Calculated properties

Zn<sub>3</sub>Pd<sub>2</sub>Ni<sub>2</sub>La<sub>2</sub>Ge<sub>3</sub> [P-3m1] | PBEsol | formation energy from the elements: -0.5 eV/atom
In3Ga2P5 [I-4m2], (100) surface, 8.2 Å film | r²SCAN (remark: doubtful: it includes the strain energy of another functional's geometry) | surface energy σ: 0.8 J m⁻²